DFT results

According to r2SCAN+rVV10, HfCoGe in P4/nmm has a ΔH_f of -0.62 eV atom⁻¹.